{"compound": "orthorhombic LaSeBr", "space_group": "Pnma", "method": "SCAN", "computed smallest direct gap [eV]": 1.877}
{"compound": "SrAuO2", "space_group": "C2/m", "method": "evGW@r2SCAN", "computed smallest direct gap [eV]": 4.030}
{"compound": "triclinic C₃₄H₃₀N₄S₂", "space_group": "P1̄", "system": "under 2 GPa", "method": "SCC-DFTB+LJ (tight binding)", "computed smallest direct gap [eV]": 0.931}
{"compound": "2H-WTe₂", "space_group": "P6₃/mmc", "system": "under uniaxial strain of +0.75% in the [112̄0] direction", "method": "vdW-DF-C09", "computed smallest direct gap [eV]": 1.000}